Calculated properties

[r²SCAN+rVV10] substrate-free HfO2 film 6 cation layers thick, cut parallel to the (101) plane of the tetragonal P42/nmc crystal, Miller indices for a 3.6 × 3.6 × 5.2 Å cell, 1×2 supercell, unpassivated, 2 La_Hf + 1 V_O per 89 Å² cell, dopants in the subsurface cation layer (remark: not checked against measurements; the doped film is only metastable): dopant-induced mean bond-vector change of cation layer 1 (layers counted from the face near the dopants) = 0.50 Å, dopant-induced mean bond-vector change of cation layer 2 (layers counted from the face near the dopants) = 0.42 Å, dopant-induced mean bond-vector change of cation layer 3 (layers counted from the face near the dopants) = 0.14 Å, dopant-induced mean bond-vector change of cation layer 4 (layers counted from the face near the dopants) = 0.05 Å, dopant-induced mean bond-vector change of cation layer 5 (layers counted from the face near the dopants) = 0.02 Å, dopant-induced mean bond-vector change of cation layer 6 (layers counted from the face near the dopants) = 0.02 Å
[transition-state theory with Eckart tunneling on CCSD(T)//ωB97X-D3(BJ)] homogeneous gas reaction in which GeCl4 and SiF4 swap ligands to yield GeCl3F and SiClF3 (remark: not checked against measurements; its basis overbinds saddles with such heavy atoms, so the barrier is probably too low): log₁₀ of the rate coefficient in cm³ molecule⁻¹ s⁻¹ at 100 °C in the high-pressure limit = -40.5, log₁₀ of the rate coefficient in cm³ molecule⁻¹ s⁻¹ at 200 °C in the high-pressure limit = -34.9, log₁₀ of the rate coefficient in cm³ molecule⁻¹ s⁻¹ at 300 °C in the high-pressure limit = -31.2, log₁₀ of the rate coefficient in cm³ molecule⁻¹ s⁻¹ at 400 °C in the high-pressure limit = -28.6
[harmonic transition-state theory on r²SCAN+rVV10//rev-vdW-DF2] ligand dissociation step on Rh(211) (BH2OC(CF3)(CHC(CF3)(O))* → hfac* + BH2*), hfac: hexafluoroacetylacetonate (remark: the same calculation in rev-vdW-DF2 missed its lab check on barriers; a lower, chelated state may have been missed; the slab's lower magnetic state isn't used): 200 °C forward rate constant, log10(k/s⁻¹) = -1.4, 300 °C forward rate constant, log10(k/s⁻¹) = 1.1, 400 °C forward rate constant, log10(k/s⁻¹) = 2.9
[rev-vdW-DF2] atomic Cl adsorbed on Al-terminated D023-ZrAl3(110): shortest Cl–Al bond length between adsorbate and surface = 2.38 Å
[r²SCAN+rVV10] α-cristobalite SiO2(101) slab bearing 4.9 single silanols (≡Si-OH) per square nanometer of surface, gain peak (mostly the antisymmetric deformation of CH3 bonded to N) in the infrared difference spectrum (after less before, reacting groups only, field normal to the surface, 20 cm-1 line width) of the step Zn-O-H* + Hf(NMe2)4 → Zn-O-Hf(NMe2)3* + HNMe2 (earlier: ZnMe2 binds at O-H and loses Me as CH4, then H2O replaces the grafted group's Me with OH, releasing CH4), 1.6 nm² supercell (remark: not checked against measurements; the product may have lower forms): IR intensity gained per cell (single-line equivalent at equal height) = 17 km/mol
[optB88-vdW//rev-vdW-DF2] IrCl(CO)3 adsorbed on Si-terminated IrSi(011) (axes b < a < c) precovered with 3.8 N(CH3)2 per nm², 1.57 nm² surface supercell (remark: the same calculation in rev-vdW-DF2 missed its lab check on clean surfaces; it may split as it lands): adsorption energy (negative values indicate binding) = -2.26 eV
[LAK ΔSCF on r²SCAN geometries] amorphous In-Ga-Zn-O (In:Ga:Zn = 1:1:2), Ga atom (with a share of the trapped electrons; neighbours O at 1.84, 1.89 and 1.93 Å; nearest metal Ga at 2.44 Å; 1.74 Å from the defect) at an O vacancy holding one H (charge -1; as H on metal; the missing O was bonded to 2 Ga and 1 Zn; nearest metals Ga at 1.5 Å, Ga at 1.7 Å, Zn at 2.1 Å, Zn at 3.2 Å and Zn at 3.4 Å) (remark: not checked against measurements; a learned potential made the glass; metals trap two of the electrons, and in HSE06 such forms are almost never as stable as charge +1; without the cell's charged background, about 0.2 eV higher per unit of positive charge): Ga 2p core-level shift (CLS) from the mean Ga binding energy in the pristine film = -0.81 eV
[r²SCAN-D4/SMD//B3LYP-D4 with no outer waters and a literature proton hydration energy] aqueous equilibrium [Cd(C6H5O7)(H2O)5]⁻ ⇌ [Cd(C6H5O7)(OH)(H2O)]²⁻ + 3 H2O + H⁺, ligand, in any protonation state: citrate (remark: the same calculation in ωB97M-V/SMD missed its lab check; the method's mean absolute error on like measurements is 4.0 log units): acid dissociation exponent at 25 °C = 11.9
[r²SCAN+rVV10] silicon (amorphous, hydrogenated, 10 at.% H, cell formula H12Si108), reaction Si-H + NH3 → Si-NH2 + H2 of one molecule with one Si-H bond, at one representative 1.5 Å bond, attacked Si with bond lengths Si–H 1.50 Å and Si–Si 2.35, 2.36 and 2.36 Å, leaving H bonded to 1 Si (remark: a learned potential made the glass): calculated Γ-point band gap of the cell before the molecule is introduced = 1.36 eV, calculated Γ–Γ gap of the periodic cell at the reactant-complex geometry = 1.26 eV, calculated band gap E_g of the simulation cell (Γ point, product) = 1.33 eV
[r²SCAN molecular dynamics] AlN(0001), with NH2 on three in four of the top Al atoms and NH3 on the rest, one impact of a neutral 25 eV Ar atom, incident along the normal, aimed at a point 0.1 Å from the highest Al atom, on a line that passes 0.75 Å from H 0.6 Å above the top and 0.90 Å from H 0.5 Å above the top, slab at 0 K, depths below the host's highest atom, negative above it (remark: the total energy wasn't well conserved; one trajectory, not a mean): potential energy change at 96.9 fs = 14.53 eV, potential energy change at 127.6 fs = 12.65 eV, potential energy change at 150.6 fs = 11.55 eV, potential energy change at 187.1 fs = 8.88 eV, potential energy change at 203.1 fs = 9.67 eV, potential energy change at 243.5 fs = 7.88 eV
[HSE06 ΔSCF on r²SCAN geometries] amorphous gallium zinc oxide with an atomic Ga:Zn ratio of 1:1, Ga atom (with a share of the trapped electrons; neighbours O at 1.87, 1.92 and 1.94 Å; nearest metal Ga at 2.46 Å; 4.96 Å from the defect) at interstitial H (charge -1; as a hydroxyl; nearest metals Zn at 2.4 Å, Zn at 2.5 Å, Ga at 2.6 Å, Ga at 2.8 Å and Zn at 3.0 Å) (remark: not checked against measurements; a learned potential made the glass; metals trap two of the electrons; includes a lasting rearrangement of the glass; without the cell's charged background, about 0.2 eV higher per unit of positive charge): Ga 2p core-level shift (CLS) from the mean Ga binding energy in the pristine film = -0.55 eV
[r²SCAN+rVV10] hydroxylated monoclinic ZrO2(-111) surface bearing 4.5 bridging OH per nm², reaction O-H* + Si2Cl6 → O-Si(SiCl3)Cl2* + HCl (first ligand exchange; SiCl3 = trichlorosilyl), 1.33 nm² surface cell: ZPE correction to the reaction energy from separated reactants to separated products = -0.11 eV